| Compound | Space group | Theory | Result |
|---|---|---|---|
| Li3 Sn4 | Im-3m | DFT (r2SCAN) | density ρ 5.49 g/cc; cohesion energy 2.75 eV per atom; N(EF) 0.347 per eV per atom |
| Ge1 Ni2 Sr4 | P-3m1 | DFT (r2SCAN) | atomic volume 34 Å^3/atom |
| KBa2Se2Cl | P3m1 | hybrid DFT (HSE06) | calculated bandgap 3.1 eV |
| In2TiO5 | Imm2 | PBE, of the electrons alone | index of refraction (n) 2.126; birefringence 0.222 |